First-principles data

Formula & Symmetry & System & Method & Remark & Result \\
\hline
ZrSiO4 & I41/amd & P on Si's site, charge 0, spin 1/2, about Cs symmetry, nucleus: O with 1 Si at 1.63 Å and 2 Zr at 2.09 to 2.33 Å, 2.33 Å from the atom with the most spin & DD-PBE0 on HSE06 geometries & this charge is never the stable one & isotropic ¹⁷O HFCC 1.32 MHz; anisotropic ¹⁷O hyperfine coupling constant b (A∥ = a + 2b) -0.66 MHz; ¹⁷O quadrupolar coupling constant CQ -3.12 MHz; site spin magnetisation (Voronoi-cell integration) 0.010 electrons \\
electron-induced dipolar dissociation of gaseous Cr(CO)4(PF3) into Cr(CO)4⁺ and PF3⁻ & - & - & r2SCAN-D4//ωB97X-D3(BJ) & not checked against measurements; a ground state's spin is unsure & 0 K thermochemical threshold energy 9.52 eV \\
Hf-doped GaAs (F-43m, 3.4×10²⁰ cm⁻³, 1.56% of Ga sites substituted) & - & non-SOC calculation, ordered array of neutral impurities, host at its undoped r2SCAN lattice constants & DFT (r2SCAN) & not checked against measurements; the sampled k-points may miss some valleys; dopant states pin the Fermi level, so the carrier count is an estimate & Fermi level position above the CBM 0.315 eV \\
V_Si near the interface of SiO2 on the 4H polytype of SiC, (1-100) face & - & 1.0 Å deep in the 4H-SiC at interface 1, bonded to 3 C atoms and 1 O atoms & hybrid DFT (HSE06) & one site in one model; one charge is only metastable; the defect moves or rebonds away from this site; includes a wider rearrangement of the stack; its rebonding leaves an atom further out short of a bond; this method missed its lab check; includes rebonding & mass-weighted displacement ΔQ between charge states -1 and -4 25.8 amu^½ Å \\
Au & No. 225 & Rh_{Au} defect & PBEsol on r2SCAN geometries & not checked against measurements & heat of solution of Rh from bulk rhodium 0.37 eV \\
NiSi2 & No. 225 & Ru diffusing by the vacancy mechanism, Ni-site substitutional–vacancy pair, vacancy also on the Ni site & RPBE on r2SCAN geometries & not checked against measurements & solute–vacancy binding enthalpy at 0 K (positive when the pair is bound) 0.02 eV \\
monoclinic HfO2 & P21/c & Sc on Hf's site next to Sc on Hf's site, charge 0, atom: O with 1 O at 1.49 Å, 1 Sc at 2.10 Å and 1 Hf at 2.23 Å, 2.1 Å from the defect & PBEsol ΔSCF on r2SCAN geometries & such values missed their lab check; less sure, as charge may have moved towards the hole & O 1s core-level shift relative to the same site in the perfect crystal 2.27 eV; O 1s XPS chemical shift vs. the mean of all oxygen sites in the defect-free crystal 2.04 eV \\
Si(110) with a monolayer of H (one on each outermost Si atom) & - & etch step Br2(g) → Br (on a further Si) + Br (on the site's own Si), with the surface's Si-Si parted, and Si-H formed (the first reaction of Br2 near the Si-H end group's bond of (*Si)(*SiH)2SiH), simulation box with 1.25 nm² in-plane area & r2SCAN+rVV10 & this method missed its lab check on barriers; a lower path may exist; another bond may react more easily & E_act (adsorbed reactants → TS) 0.81 eV; transition state energy ETS referenced to the free reactants 0.52 eV; reverse barrier 1.08 eV \\
β-Si3N4 (0001) surface without adsorbates & - & surface N atom (bonded to H and 2 Si; 0.3 Å below the adsorbate-free surface's top heavy atom) beside reacted SiMe2(NMe2)2 (split into C6H17N2Si (on N and Si) and H (on N)), 0.67 nm⁻² coverage & r2SCAN on r2SCAN+rVV10 geometries & the surface is metastable, as it has a lower form; other products may be lower & N Bader charge (ground state) -1.97 e; QTAIM charge of N in the presence of the core hole, including the hole's charge -1.54 e \\
interstitial O near the a-HfO2/a-Al2O3 interface & - & d = 1.5 Å from interface 1 into a-Al2O3, bonding: 2 O (q = +2), 2 Al + 1 Hf (q = -2) & DFT (r2SCAN) & one site in one model; not converged with the cell's size; the same calculation in HSE06 missed its lab check & U_eff (q = 0) 2.38 eV; U_eff (q = -1) -1.09 eV \\
α-cristobalite SiO2(101) with 4.9 single silanols per nm² & - & reaction O-InEt2* + H2O → O-InEt(OH)* + C2H6 (co-reactant's ligand exchange; following O-H* + InEt3 → O-InEt2* + C2H6; the grafted In is bonded to one O and one OH of the surface), 1.63 nm² cell & transition-state theory on rev-vdW-DF2//r2SCAN+rVV10 & r2SCAN+rVV10 missed its lab check on barriers & log10 of the barrier-crossing rate in s⁻¹ per vacant site from the gas phase at 100 °C and 1 Torr -2.0; log10 of the barrier-crossing rate in s⁻¹ per vacant site from the gas phase at 200 °C and 1 Torr -1.2; log10 of the barrier-crossing rate in s⁻¹ per vacant site from the gas phase at 300 °C and 1 Torr -0.6; log10 of the barrier-crossing rate in s⁻¹ per vacant site from the gas phase at 400 °C and 1 Torr -0.2; log10 k for the surface reaction of the adsorbed reactant (k in s⁻¹, 100 °C) -0.1; log10 k for the surface reaction of the adsorbed reactant (k in s⁻¹, 200 °C) 2.5 \\
dissociation of adsorbed MoOBr4 into adsorbed MoBr4 and O on Mo/Si-terminated tetragonal MoSi2(110) & - & - & harmonic transition-state theory on r2SCAN+rVV10//rev-vdW-DF2 & the same calculation in rev-vdW-DF2 missed its lab check on barriers & log₁₀ of the forward rate constant kf (s⁻¹) at 200 °C 6.9; log₁₀ of the forward rate constant kf (s⁻¹) at 300 °C 7.9; log₁₀ of the forward rate constant kf (s⁻¹) at 400 °C 8.7; common logarithm of the rate constant of the back reaction in s⁻¹ per site, at 300 °C and unit coverages -0.6; log₁₀ of the surface reaction probability per collision from the gas phase at 300 °C 0.0 \\